Calculated properties

[r2SCAN] asymmetric CSL boundary of fcc Rh with an O interstitial, Σ75, 52.2°, (3 -4 0)/(2 -11 10), MLIP stability rank 3/164 (rank 1 most stable), solute coverage 0.92 atoms/nm² (remark: not checked against measurements): ΔE_seg (reference: solute at its most stable site in bulk Rh, negative = favourable) = -1.50 eV